First-principles data

- ZrIrGe in P-6m2: vdW-DF-cx volume 16.6 Å³/atom